First-principles data

We ran phonons alone in PBEsol, at 300 K, with spin-orbit coupling on hexagonal Hf6NiSb2 [P-62m, hexagonal] and found that its phonon-limited resistivity at 300 K, with spin-orbit coupling is 45.50 μΩ cm and its mean free path of electrons at 300 K, with spin-orbit coupling is 4.2 nm.
We ran phonons alone in PBEsol, at 300 K, with spin-orbit coupling on orthorhombic La4Te3 [Cmmm, orthorhombic] and found that its phonon-limited resistivity at 300 K, with spin-orbit coupling is 66.28 μΩ cm and its mean free path of electrons at 300 K, with spin-orbit coupling is 5.2 nm.